Computed values

* silanol-terminated SiO$_{2}$ (α-cristobalite, (101) face) with 4.9 single ≡Si–OH sites per nm², surface O atom (bonded to Si, and to Mo of the adsorbate; 0.5 Å below the adsorbate-free surface's top heavy atom) beside the adsorbed product of the step O-Mo(NtBu)2(NMe2)* + NH3 → O-Mo(NtBu)2(NH2)* + HNMe2 (earlier: Mo(NtBu)2(NMe2)2 binds at O-H and loses NMe2 as HNMe2), θ = 0.61 nm⁻²: r²SCAN ΔSCF on r²SCAN+rVV10 geometries (remark: its lab check passed, but had no case like this; the product may have lower forms) core-level O 1s binding energy (from the vacuum level of the adsorbate-free surface, calibrated to one measured line) 536.73 eV, core-level O 1s binding-energy shift (relative to the substrate's own line) -1.25 eV, initial-state part of the O 1s shift (relative to the substrate's own line) -0.28 eV, final-state (screening) part of the O 1s shift (relative to the substrate's own line) -0.97 eV